crystal; symmetry; theory; remark; formation energy [eV/atom]; measured
ZnSiAs2; R3m; PBEsol; -; -0.08; ZnSiAs2 (I-42d): formation enthalpy -92.9 kJ/mol
Nb4C3N; P4/mmm; MS0; -; -0.62; -
B11 TiAu; -; PBEsol; -; -0.48; -
K3RbBeAs2; R3m; SevenNet-l3i5+D3(BJ) (machine-learned potential); -; -0.42; -
Ca-Au compound CaAu5; P6/mmm; MS-B86bl; -; -0.46; -
gallium aluminum arsenide Ga2Al3As5; Cm; vdW-DF3-opt1; -; -0.42; -
Mg-Rh-In compound MgRh2In; P4/mmm; rev-vdW-DF2; -; -0.50; -
Ba-Au-Ga compound BaAu3Ga; I4mm; SevenNet-l3i5 (machine-learned potential); -; -0.56; -
Al3InP2As2; Pmm2; PBEsol; -; -0.41; -
zinc cadmium bromide ZnCdBr4; P222_1; optB88-vdW; -; -1.15; -
lithium lead nitride LiPbN; P6_3mc; SevenNet-l3i5 (machine-learned potential); -; 0.01; -
Ta-Nb-Ru compound TaNbRu; I4mm; r2SCAN; -; -0.28; -
Cd4SeS2Te; Pm; HSE06; -; -0.71; -
Ga4AlP3NSb; Cm; LDA; doubtful: it includes the strain energy of another functional's geometry; -0.35; -
Ta3Nb2CN4; P-6m2; vdW-DF2; doubtful: it includes the strain energy of another functional's geometry; -1.06; -
hafnium zirconium titanium nitride HfZrTi2N4; I4/mmm; PBEsol; -; -1.86; -